- gas-phase reaction CoCl2(PMe3) → CoCl2 + PMe3: ωB97M(2)//PBE0-D3(BJ) (remark: this method missed its lab check; a ground state's spin is unsure) bond dissociation enthalpy at 298 K 125.2 kJ/mol
- gas-phase reaction PMe2Et → PMe2 + Et: a collision-limit estimate on PBE0-D3(BJ) (remark: not checked against measurements) log₁₀ of the upper-bound high-pressure-limit rate coefficient in s⁻¹ at 200 °C -11.8, log₁₀ of the upper-bound high-pressure-limit rate coefficient in s⁻¹ at 300 °C -6.3, log₁₀ of the upper-bound high-pressure-limit rate coefficient in s⁻¹ at 400 °C -2.5
- Ge–O scission by OH⁻(aq) in the Ge(OH)2F-OSiH3 cluster representing the oxide of SiGe, 3 extra explicit H2O, [etchant] = 1 M, associative pathway: LC-ωPBE-D3(BJ)/SMD//B3LYP-D4 (remark: this method missed its lab check) ΔGRC relative to isolated reactants (T = 25 °C) -16.8 kJ/mol, ΔG‡(TS1) relative to separated reactants (Ge–O formation + 2 H transfers, 25 °C) 9.7 kJ/mol, Gibbs free energy change for forming the intermediate adduct from the separated reactants at 25 °C -55.4 kJ/mol, relative free energy of TS2 at 25 °C (Ge-O cleavage, separated reactants taken as zero) -5.6 kJ/mol, G_rel of the product complex (25 °C, reference: infinitely separated reactants) -41.1 kJ/mol
- gas-phase reaction SeHPh → SeH + Ph: a collision-limit estimate on PBE0-D3(BJ) (remark: not checked against measurements) log₁₀ of the upper-bound high-pressure-limit rate coefficient in s⁻¹ at 200 °C -16.8, log₁₀ of the upper-bound high-pressure-limit rate coefficient in s⁻¹ at 300 °C -10.8, log₁₀ of the upper-bound high-pressure-limit rate coefficient in s⁻¹ at 400 °C -6.6
- amorphous In-Ga-Zn oxide (In:Ga:Zn = 4:1:1), O atom (neighbours Zn at 2.08 Å (which has 4 O), In at 2.11 Å (6 O), In at 2.16 Å (5 O), Zn at 2.38 Å (5 O); 2.33 Å from the defect) at interstitial H (charge 0; as H on metal; nearest metals Zn at 1.7 Å, In at 2.5 Å, In at 2.7 Å, Zn at 2.9 Å and In at 3.1 Å): HSE06 on r2SCAN geometries (remark: a learned potential made the glass; the structure isn't a minimum in HSE06; this form is never the stable one in HSE06) ¹⁷O isotropic hyperfine coupling constant -40.0 MHz, principal value of A(¹⁷O) with the smallest magnitude -13.0 MHz, intermediate-magnitude ¹⁷O A-tensor principal component -13.0 MHz, ¹⁷O hyperfine tensor eigenvalue of greatest magnitude -96.0 MHz
- hexagonal lanthanum sesquioxide (space group P-3m1), H–vacancy complex (H_{i}–V_{O}), ground-state structure at each charge state q: DD-r2SCAN (remark: the spin is unsure; not checked against measurements) ε(2-/3-) − Ev 5.54 eV, rate of change with pressure of ET − EV for the (-2/-3) level 35 meV/GPa, pressure coefficient of the energy separation from the (-2/-3) level up to the CBM -32 meV/GPa
- gas-phase dissociative electron attachment e⁻ + Ni(MeCp)F → Ni(MeCp)⁻ + F: B2GP-PLYP-D3(BJ)//ωB97X-D3(BJ) (remark: not checked against measurements; a ground state's spin is unsure) Eth (thermochemical, 0 K) 3.98 eV
- polar orthorhombic (Pca21) Hf0.75Zr0.25O2 with Sr on 3.12% of the cation sites and compensating vacancies on 1.56% of the O sites, fully relaxed (zero stress), one Hf23Zr8SrO63 SQS realization, single ferroelectric domain, Voigt axes 1 ∥ long lattice vector and 3 ∥ P counted from fluorite: HSE (remark: not checked against measurements) d33 -1.6 pm/V, d31 -3.6 pm/V, d32 -2.3 pm/V, d15 -3.8 pm/V, d24 5.3 pm/V, thin-film piezoelectric coefficient d33,f along c, substrate-clamped -3.27 pm/V
- a-SiO2 with a surface OH coverage of 4.1 per nm², reaction [C5H9O2]* + MoO2Cl2 → Cl* + [C5H9O2]MoO2Cl at a full inhibitor layer of pivalic acid (bound by tBuCOOH + OH* → C5H9O2* + H2O; 2.8 per nm²), less one molecule per cell,, surface cell area 1.45 nm², p = 10 Pa: transition-state theory on r2SCAN+rVV10 (remark: not checked against measurements; one patch of a glass that a learned potential made; the slab has a lower form; with estimated vibrations) log10(net TOF / s⁻¹) at 250 °C, without competing reactions -10.8, log10(net TOF / s⁻¹) at 400 °C, without competing reactions -8.6, log10(net TOF / s⁻¹) at 550 °C, without competing reactions -7.2
- polar orthorhombic (Pca21) Hf0.5Zr0.5O2, (101)-oriented film, ε = -1% (biaxial), one Hf16Zr16O64 special quasirandom structure, monodomain, x1 along the long cell axis, x3 along P referenced to fluorite: r²SCAN (remark: not checked against measurements) second-order elastic constant C11 397 GPa, second-order elastic constant C22 401 GPa, second-order elastic constant C33 398 GPa, second-order elastic constant C23 134 GPa, second-order elastic constant C13 117 GPa, second-order elastic constant C12 160 GPa
- a-HfO2 with a surface OH coverage of 6.7 per nm², reaction O-H* + Hf(MeCp)2Me(OMe) → O-Hf(MeCp)2Me* + MeOH (Hf(MeCp)2Me(OMe) = methoxo(methyl)bis(methylcyclopentadienyl)hafnium) at a full inhibitor layer of acetic acid (bound by AcOH + OH* → C2H3O2* + H2O; 6.7 per nm²), less one molecule per cell,, 1.19 nm² periodic slab model: rev-vdW-DF2//r2SCAN+rVV10 (remark: not checked against measurements; a surface atom is drawn up, over an unknown barrier; an unconfirmed saddle; one patch of a glass that a learned potential made) ΔE‡ relative to the separated reactants 0.85 eV, barrier height measured from the adsorbed state 1.54 eV, transition-state energy difference between the inhibited and uninhibited surfaces (inhibited − uninhibited, each at its best site) 1.34 eV
- β-phase Si3N4(0001) covered by 6.0 OH and 6.0 NH per nm², reaction RuCpEt(CO)2 → Ru(C5H5)Et(CO)* + CO (RuCpEt(CO)2 = dicarbonyl(cyclopentadienyl)(ethyl)ruthenium), surface cell area 1.50 nm², p = 10 Pa: transition-state theory on ωB97M-V//r2SCAN+rVV10 (remark: r2SCAN+rVV10 missed its lab check on sticking probabilities; the slab has a lower form; with estimated vibrations) log10(net TOF / s⁻¹) at 150 °C, without competing reactions -16.9, log10(net TOF / s⁻¹) at 250 °C, without competing reactions -13.9, log10(net TOF / s⁻¹) at 350 °C, without competing reactions -11.8, log10(net TOF / s⁻¹) at 450 °C, without competing reactions -10.3
- reaction HCOOH* → HCO* + OH* on Ru(10-15) precovered with 0.6 cymene per nm², 1.69 nm² cell, cymene: p-cymene: optB88-vdW//rev-vdW-DF2 (remark: the same calculation in rev-vdW-DF2 missed its lab check on clean surfaces' barriers; the search may have missed a lower arrangement of the layer; any barrier to entering the layer is left out) apparent activation barrier, referenced to the gas-phase reactant -0.97 eV
- scandium trialuminide (space group Pm-3m), P in an interstitial position (P_{i}): r²SCAN (remark: not checked against measurements; a host atom left its site as it relaxed; may not be converged with the cell's size) formation energy above that of the most favorable P site, at the Al-rich extreme where the formation energy of a native defect falls to zero 1.30 eV, formation energy above that of the most favorable P site, at the Sc-rich extreme where the formation energy of a native defect falls to zero 2.17 eV, defect formation energy relative to the lowest-energy P site, with chemical potentials halfway between their extremes 1.73 eV
- amorphous In-Ga-Zn oxide (In:Ga:Zn = 2:1:3), O atom (bonded to 2 In, 1 Ga and 1 Zn at 1.91 to 2.38 Å), defect-free, quenched sample 1: r²SCAN (remark: such values missed their lab check; a learned potential made the glass) ¹⁷O quadrupolar coupling constant C_Q 3.66 MHz, asymmetry parameter η of the electric field gradient tensor 0.73
- amorphous indium gallium zinc oxide with an atomic ratio of In:Ga:Zn = 2:1:1, Zn atom (bonded to 4 O; 2.83 Å from the defect) at interstitial H (charge -1; as H on metal; nearest metals Zn at 1.6 Å, In at 2.1 Å, Ga at 2.7 Å, Zn at 2.8 Å and In at 3.2 Å): r²SCAN (remark: not checked against measurements; a learned potential made the glass; usually not the lowest form at this charge; without the cell's charged background, about 0.2 eV higher per unit of positive charge; with the core hole its sign may differ) initial-state Zn 1s core-level binding energy shift relative to the Zn average in the defect-free film -0.17 eV, defect-induced initial-state shift in the Zn 1s binding energy of the same atom -0.15 eV
- elemental Cu in bulk form (space group Fm-3m), etch reaction Cu(s) + HCl(g) + PEt3(g) → CuCl(PEt3)(g) + 0.5 H2(g): RPBE//r2SCAN+rVV10 (remark: only r2SCAN+rVV10 has a lab check's verdict) overall reaction energy per atom removed -0.59 eV
- aqueous conversion of [Pb(NH3)2(H2O)2]²⁺ (distorted seesaw, singlet) to [Pb(NH3)2(H2O)]²⁺ (trigonal pyramidal, singlet), reaction balanced with liquid water: r2SCAN-D4/SMD//B3LYP-D4 with no outer waters (remark: not checked against measurements) Gibbs energy change under standard-state conditions at 25 °C 5.0 kJ/mol
- perovskite LaScO3, (001) film at -1% biaxial strain, space group P21/m: r2SCAN+rVV10 (remark: not checked against measurements) calculated band gap 4.52 eV
- In-doped, O-deficient tetragonal Hf0.5Zr0.5O2 (P42/nmc) with In on 18.8% of cation sites and compensating vacancies on 4.69% of O sites, unstressed, disorder represented by a single Hf13Zr13In6O61 quasirandom cell: DFT-LDA (remark: the same calculation in r2SCAN+rVV10 missed its lab check; the tetragonal cell is distorted, and is tetragonal only on average; nearer to cubic than to tetragonal) mean static relative permittivity at constant strain 27.2, ε_min^S (static, smallest principal value) 23.7, middle eigenvalue of the static dielectric tensor at fixed strain 27.5, largest principal static dielectric constant at fixed strain 30.5
- zinc-blende indium monophosphide, Na at the In position (NaIn), 1E20 defects/cc, defect charge -2, free-carrier scattering off: PBEsol (partly with r2SCAN force constants) + T-matrix and Boltzmann transport (remark: the same calculation in r2SCAN missed its lab check on dopants that give free carriers) κL (300 K, defect mass perturbation only) 29.9 W/mK
- regular Si-Si bond with added 2 F near the interface of nitrided SiO2 on Si(001), 1.2 Å on the silicon side of interface no. 1: HSE (remark: one site in one model; not checked against measurements) binding energy (positive if bound) relative to 2 separate atoms of interstitial F 8.7 Å into the Si (Fermi level at the VBM of Si) 2.92 eV, binding energy (positive if bound) relative to 2 separate atoms of interstitial F 8.7 Å into the Si (Fermi level at mid-gap of Si) 4.05 eV, binding energy (positive if bound) relative to 2 separate atoms of interstitial F 8.7 Å into the Si (Fermi level at the CBM of Si) 3.98 eV
- zirconium–barium neutral-atom pair in isolation, lowest state identified, atoms colliding head-on, vs. initial relative kinetic energy: scalar-relativistic Hartree-Fock (remark: not checked against measurements) distance of closest approach r0 at E = 1000 eV 0.712 Å, distance of closest approach r0 at E = 3000 eV 0.508 Å
- gas-phase reaction MoOCl4 + SiF(OH)(OSiH3)2 → Mo(OSiF(OSiH3)2)(OH)Cl4, second reactant: a molecular model of a silanol beside a fluoride; surface modeled: silica: PW6B95-D3(BJ)//ωB97X-D3(BJ) (remark: not checked against measurements) molar reaction enthalpy ΔrH at T = 298 K 28.0 kJ/mol